DFT results

DFT (r2SCAN) gives the (010) surface of W3Ag (space group Immm) (6.6 Å film) a mean distance to the nearest neighbour of 2.690 Å, a distance between the film's outermost nuclei of 4.713 Å and a shortest distance between two atoms of 2.627 Å.
DFT-PBEsol predicts that a (0001) film of Sc3Rh2 (about 11 Å thick, with Hf for the outermost Sc) has a mean distance to the nearest neighbour of 2.660 Å, a height between the outermost atoms of 9.030 Å and a distance from a replaced site to the nearest atom of the rest of the film of 2.562 Å.
DFT-PBEsol gives the tetragonal MnSmSi (100) surface (space group P4/nmm) (7.8 Å thick film) a mean distance to the nearest neighbour of 2.515 Å, a distance between the film's outermost nuclei of 6.258 Å and a shortest distance between two atoms of 2.292 Å.
DFT-PBEsol gives the tetragonal Cu4Ag (100) surface (space group P4/nmm) (10.8 Å thick film) a mean distance to the nearest neighbour of 2.486 Å, a distance between the film's outermost nuclei of 9.771 Å and a shortest distance between two atoms of 2.402 Å.